Calculated properties

Crystal & Space group & Theory & Result \\
\hline
Ca2Zn2SiGe & P-6m2 & LDA & elastic constant C33 63.45 GPa; elastic constant C44 44.05 GPa; Poisson's ratio (Hill average) 0.194; longitudinal speed of sound in a polycrystal 5.350 km/s; transverse speed of sound in a polycrystal 3.297 km/s; elastic Debye temperature 398.7 K \\
MgHfAu4Zn2 & P4/mmm & PBEsol & elastic constant C33 141.5 GPa; elastic constant C44 50.79 GPa; Poisson's ratio (Hill average) 0.403; longitudinal speed of sound in a polycrystal 3.432 km/s; transverse speed of sound in a polycrystal 1.385 km/s; elastic Debye temperature 182.4 K \\
MgLaPt2Zn2 intermetallic & P-3m1 & PBEsol & elastic constant C33 137.8 GPa; elastic constant C44 33.44 GPa; Poisson's ratio (Hill average) 0.344; longitudinal speed of sound in a polycrystal 3.901 km/s; transverse speed of sound in a polycrystal 1.905 km/s; elastic Debye temperature 239.7 K \\
Y2Ni2GeSi & P-6m2 & PBEsol & elastic constant C33 94.37 GPa; elastic constant C44 65.96 GPa; Poisson's ratio (Hill average) 0.303; longitudinal speed of sound in a polycrystal 5.227 km/s; transverse speed of sound in a polycrystal 2.781 km/s; elastic Debye temperature 356.5 K \\
HfNbCSn & P63mc & PBEsol & elastic constant C33 281.2 GPa; elastic constant C44 111.2 GPa; Poisson's ratio (Hill average) 0.292; longitudinal speed of sound in a polycrystal 5.111 km/s; transverse speed of sound in a polycrystal 2.771 km/s; elastic Debye temperature 364.4 K \\
Ge3Si2C & P3m1 & PBEsol & elastic constant C33 219.3 GPa; elastic constant C44 55.36 GPa; Poisson's ratio (Hill average) 0.242; Vickers hardness (empirical estimate) 8.676 GPa; longitudinal speed of sound in a polycrystal 6.213 km/s; transverse speed of sound in a polycrystal 3.623 km/s \\
rubidium strontium oxide Rb2SrO2 & P-3m1 & r2SCAN & elastic constant C33 3.42 GPa; elastic constant C44 0.79 GPa; Poisson's ratio (Hill average) 0.237 \\
ruthenium palladium nickel germanide RuPd2NiGe2 & P-4m2 & PBEsol & elastic constant C33 302.5 GPa; elastic constant C44 36.93 GPa; Poisson's ratio (Hill average) 0.393; longitudinal speed of sound in a polycrystal 4.905 km/s; transverse speed of sound in a polycrystal 2.058 km/s; elastic Debye temperature 286.8 K \\